Computed values

compound, system, method, remark, result
hafnium disulphide (HfS2), "V_Hf^{×} center in a sheet, S-rich case, periodic cell with 36 atoms", revPBE, doubtful: it includes the strain energy of another functional's geometry, E_form 2.59 eV
B8 magnesium telluride, "(10-10)-oriented surface, t_film = 18.1 Å", PBE+D4, -, CBM depth below vacuum 4.48 eV